Simulation summary

Q: What does r²SCAN + SOC give for C₁₇H₁₇ClN₂O [P1̄, #2]?
A: The SOC-induced valence-band spin splitting is 0.00 meV, the VB spin-splitting coefficient α is 0.00 eV Å, the conduction-band spin splitting Δc is 0.00 meV and the conduction-band spin-splitting coefficient α is 0.00 eV Å.

Task: estimate the r²SCAN + SOC result for thortveitite-type Mg2As2O7 [C2/m].
Answer: SOC-induced valence-band spin splitting 0.00 meV, VB spin-splitting coefficient α 0.00 eV Å, conduction-band spin splitting Δc 0.00 meV and conduction-band spin-splitting coefficient α 0.00 eV Å

Task: estimate the r²SCAN + SOC result for BiAsO4 [Cmcm].
Answer: SOC-induced valence-band spin splitting 0.00 meV, VB spin-splitting coefficient α 0.00 eV Å, conduction-band spin splitting Δc 0.00 meV and conduction-band spin-splitting coefficient α 0.00 eV Å

Q: What does r²SCAN + SOC give for C18H12O4S4 [P-1]?
A: The SOC-induced valence-band spin splitting is 0.00 meV, the VB spin-splitting coefficient α is 0.00 eV Å, the conduction-band spin splitting Δc is 0.00 meV and the conduction-band spin-splitting coefficient α is 0.00 eV Å.